DFT results

| Compound | System | Method | Result |
|---|---|---|---|
| gaseous Mo(NtBu)Me2⁺ | doublet, cation of: (tert-butylimido)dimethylmolybdenum | ωB97X-D3(BJ) | Mo–N distance 1.654 angstrom; r(Mo-C) (center to ligand) 2.057 angstrom; C–Mo–C valence angle 109 °; ∠C–Mo–N 101 ° |
| gaseous Mo(NMe2)3 | name: tris(dimethylamido)molybdenum | ωB97X-D3(BJ) | r(Mo-N) (center to ligand) 1.960 angstrom; N–Mo–N valence angle 120 ° |